DFT results

With ωB97X-D3(BJ), we obtain for gaseous [ZnF2]2 (name: zinc difluoride dimer) a Zn-Zn distance of 2.934 Å and a shortest Zn-F distance of 1.759 Å.